First-principles data

tetragonal In2SiS (P-4m2, No. 115)
functional: PBEsol
elastic constant C44: 31.73 GPa
Poisson's ratio (Hill average): 0.304
longitudinal speed of sound in a polycrystal: 4.346 km/s
transverse speed of sound in a polycrystal: 2.307 km/s
elastic Debye temperature: 256.6 K

monoclinic ordered Sn0.25Ge0.75P (C2/m, No. 12)
functional: rev-vdW-DF2
energy of mixing from GeP and SnP in the R-3m structure: 20.65 meV/atom